First-principles data

harmonic transition-state theory on RPBE//rev-vdW-DF2 gives the dissociation of adsorbed SiF into adsorbed F and Si on Mo(110) a 200 °C forward rate constant, log10(k/s⁻¹) of 0.2, a 300 °C forward rate constant, log10(k/s⁻¹) of 2.4, a 400 °C forward rate constant, log10(k/s⁻¹) of 3.9 and a lg(k_rev/s⁻¹) at 300 °C, site-normalised, unit coverages of 6.3.
harmonic transition-state theory on r2SCAN+rVV10//rev-vdW-DF2 predicts that the Ru(10-11) surface step *Ru(acac)2 + *H → *Ru(acac) + *Hacac (Hacac: acetylacetone (enol), acac: acetylacetonate) (remark: the same calculation in rev-vdW-DF2 missed its lab check on barriers; only an estimate, as no saddle converged) has a log10 of the site-normalized forward rate constant in s⁻¹ at unit coverages, 200 °C of -7.6, a log10 of the site-normalized forward rate constant in s⁻¹ at unit coverages, 300 °C of -3.7 and a log10 of the site-normalized forward rate constant in s⁻¹ at unit coverages, 400 °C of -1.0.
harmonic transition-state theory on RPBE//rev-vdW-DF2 predicts that the reaction Rh(cod)(Cp)* → Rh(cyclo[CH2CH2CHCHCH2CHCHCH])(Cp)* + H* on Rh(111) precovered with 5.1 H per nm² (1.57 nm² cell, cod: 1,5-cyclooctadiene) (remark: may be too fast, as any rise to the separated fragments isn't counted; the reactant is unbound in this method, so this means little) has a 200 °C forward rate constant, log10(k/s⁻¹) of 5.0, a 300 °C forward rate constant, log10(k/s⁻¹) of 6.5 and a 400 °C forward rate constant, log10(k/s⁻¹) of 7.6.
harmonic transition-state theory on rev-vdW-DF2 predicts that CH2(ads) → CH(ads) + H(ads) on Ir(111) at an I precoverage of 5.8 nm⁻² (1.03 nm² cell) (remark: this method missed its lab check on clean surfaces' barriers; an adsorbed state may be short-lived; the saddle is mainly another motion than the bond's breaking) has a 200 °C forward rate constant, log10(k/s⁻¹) of 12.0, a 300 °C forward rate constant, log10(k/s⁻¹) of 12.2 and a 400 °C forward rate constant, log10(k/s⁻¹) of 12.3.